DFT results

Formula, System, Functional, Remark, "EA (bulk band edge, mean of both faces) [eV]"
isolated slab with 5 metal-atom layers built from bulk P42/nmc ZrO2 in the (101) orientation, "indexed on a 3.6 × 3.6 × 5.2 Å cell, with 2 × (O replaced by NH) on each face per 45 Å² cell", r²SCAN+rVV10, not checked against measurements; sensitive to the arrangement of H; the k-mesh can miss a band edge, 2.09
vacuum-separated HfO2 (010) slab containing 4 cation layers and constructed from the monoclinic structure (space group P21/c), bare, r²SCAN+rVV10, not checked against measurements; it may have no barrier to the lower form; only metastable; the k-mesh can miss a band edge, 3.58
isolated slab with 7 metal-atom layers built from bulk P42/nmc Hf0.5Zr0.5O2 in the (001) orientation, "indexed on a 3.6 × 3.6 × 5.2 Å cell, Hf and Zr in alternate planes, bare", r²SCAN+rVV10, not checked against measurements; the k-mesh can miss a band edge, 3.44